crystal	symmetry	method	density [g/cm³]	energy above competing phases [meV/atom]	cohesive energy [eV/atom]
TlKI<sub>2</sub>	P4/mmm, tetragonal	r2SCAN+rVV10	5.53	25	2.71